Ge2HfN4 (space group Pm) by r²SCAN → volume 13.8 Å3/atom
Mo2S3Te, two-dimensional crystal by r²SCAN → lattice parameter a 3.274 Å, unit-cell edge length b 11.25 Å, mean nearest-neighbour distance 2.452 Å, thickness d from the bottommost to the topmost atom 3.991 Å, distance from molybdenum to the closest atom in its first coordination shell 2.394 Å, longest Mo bond length in the first coordination shell 2.723 Å
Hf2Zr2C3N (space group R-3m), -0.5% biaxial strain in the (0001) plane by GGA-PBEsol → density of electronic states g(E) within roughly 0.2 eV on either side of the Fermi level 0.161 states/eV per atom, E_strained − E_unstrained 1.142 meV/atom, mean in-plane stress σ_∥ (positive = tensile) -2.816 GPa
δ-WN (space group P-6m2) by GGA-PBE → density of electronic states g(E) within roughly 0.2 eV on either side of the Fermi level 0.522 states/eV per atom, average Fermi velocity 6.948 10⁵ m/s
BaSrTi2O6 (space group I4mm), uniaxial [100] strain of +4.5% by GGA-PBEsol → directionally averaged hole effective mass (harmonic mean) 1.177 m0, E_strained − E_unstrained 19.77 meV/atom, σ (uniaxial, tension positive) 11.61 GPa
Hf3Si3N8 (space group R3) by mBJ → directionally averaged hole effective mass (harmonic mean) 2.041 m0
AgCuCo2F6 (space group P2_1/m) by r²SCAN → largest on-site spin moment 2.740 μB
VTa2NbO8 (space group Imm2) by r²SCAN → magnetic moment per atom 0.30 μ_B/atom
TaNb3Co8 (space group R3m), biaxially strained by +1% in the (0001) plane by GGA-PBE → volume 12.8 Å3/atom
rhombohedral KNbO3 by LDA → calculated E_g^dir 2.753 eV
SrFCl (space group P4/nmm), keeping the SrFBr lattice by GGA-PBE → calculated E_g^dir 5.313 eV
B4P2AsSb (space group Pmm2), uniaxial [001] strain of +1% by r²SCAN → lattice parameter a 3.362 Å, unit-cell edge length b 6.733 Å, c 4.842 Å, mass density 4.574 g/cm³, mean nearest-neighbour distance 2.034 Å, distance from phosphorus to the closest atom in its first coordination shell 1.994 Å
TiNb3Ru4 (space group Cmmm) by BLYP (remark: doubtful: it includes the strain energy of another functional's geometry) → E_f -0.36 eV atom⁻¹
NiMoAl10 (space group P312), biaxially strained by -1.5% in the (0001) plane by GGA-PBE → volume 15.1 Å3/atom
Al2BAs3 (space group P3m1) by GGA-PBE → c33 182.7 GPa, c44 41.41 GPa, isotropic Poisson ratio (VRH) 0.245, H_V (empirical estimate) 7.074 GPa, longitudinal acoustic velocity (polycrystalline average) 5.942 km/s, aggregate shear-wave velocity V_S 3.453 km/s
Hf2Zr4CB5 (space group P3m1), -3% uniaxial strain along [0001] by GGA-PBEsol → lattice parameter a 3.415 Å, c 16.31 Å, mass density 7.945 g/cm³, mean nearest-neighbour distance 2.377 Å, distance from hafnium to the closest atom in its first coordination shell 2.331 Å, longest Hf bond length in the first coordination shell 2.432 Å